Computed values

The point defect Br_{O} in monoclinic hafnium oxide [#14] (charge 0, spin 1/2, on the O site with 3 Hf at a mean 2.08 Å, about C1 symmetry, nucleus: Hf with 7 O at 2.04 to 2.28 Å, 3.05 Å from the atom with the most spin) was studied in HSE06 (remark: hardly checked against measurements for such a metal; the orbital term is left out, and may be large; the isotropic part lacks core polarization), where its isotropic ¹⁷⁷Hf hyperfine coupling a equals -20.8 MHz and its axial ¹⁷⁷Hf hyperfine coupling b (A∥ = a + 2b) equals 6.22 MHz.